DFT results

| Formula | Space group | System | Method | WF [eV] |
|---|---|---|---|---|
| CaVO3 | R-3c | (10-11) surface, ending in O over V | r2SCAN | 5.88 |
| CuGeAsS | R3m | (10-11) surface plane, terminated by half a layer of S over Cu | r2SCAN | 5.48 |
| NdIrIn2 | Cmcm | (1 0 0) surface plane, terminated by NdIrIn2 over NdIrIn2 | r2SCAN | 3.92 |
| Sr3Pd3Zn | Cmcm | (1 0 0) surface plane, terminated by Sr3Pd3Zn over Sr3Pd3Zn | r2SCAN | 2.81 |
| NbPt2Zn | P4/mmm | (1 0 1) surface plane, terminated by Zn over Pt | r2SCAN | 4.41 |
| TaNb5Sb2 | P-4m2 | (100) surface, ending in half a plane of Nb over TaNbSb | r2SCAN | 3.79 |
| AuSn3Se2 | I4/mmm | (0 0 1) surface plane, terminated by Se over Sn | r²SCAN+rVV10 | 4.12 |
| ZrTe3 | P21/m | (101) surface, ending in Te over Te and Te | r²SCAN+rVV10 | 4.73 |
| Ca2Pd2Al | C2/c | (1 1 0) surface plane, terminated by Ca over Pd | r2SCAN | 2.53 |
| Bi2AsTe | R-3m | (0001) surface plane, terminated by Te over Bi | r²SCAN+rVV10 | 4.72 |
| ScTi3N4 | Cmmm | (0 1 0) surface plane, terminated by Ti2N2 over ScTiN2 | r2SCAN | 2.85 |
| MnCoGe | P3m1 | (0001) surface plane, terminated by Mn over Co | r2SCAN | 3.58 |
| AuNbS2 | P-6m2 | (10-11) surface, ending in half a plane of S over Au | r2SCAN | 5.01 |
| Sc2Mg2CuAu2Zn | P-4m2 | (001) surface, ending in half a plane of AuZn over ScMg | r2SCAN | 4.06 |
| antiperovskite La3InC | - | (1 1 1) surface plane, terminated by C over La3In | r2SCAN | 2.78 |
| HfTi3N4 | Pm-3m | (1 0 0) surface plane, terminated by HfTiN2 over Ti2N2 | r2SCAN | 2.30 |
| Chevrel-phase Mo3Se4 | - | (10-11) surface plane, terminated by Se over Se and Mo | r2SCAN | 5.30 |
| Ta5Mn | P4/mmm | (1 0 0) surface plane, terminated by 3 Ta over Ta2Mn | r2SCAN | 3.88 |
| Ti2Ni | Fd-3m | (1 1 0) surface plane, terminated by 0.5 Ni (out of Ti2Ni) over Ti3Ni2 | r2SCAN | 4.01 |
| LaRhSi | P213 | (111) surface, ending in half a plane of La over Rh | r2SCAN | 3.76 |
| ThGeSe | I4/mmm | (1 0 3) surface plane, terminated by Se over Th | r2SCAN | 3.81 |
| Mg2RhZn | Cmcm | (1 0 0) surface plane, terminated by Mg over RhZn | r2SCAN | 3.26 |
| Y3C4 | P4/mnc | (001) surface, ending in 4 Y over C | r2SCAN | 3.13 |
| V3B2 | P4/mbm | (110) surface, ending in V over 2 V | r2SCAN | 4.85 |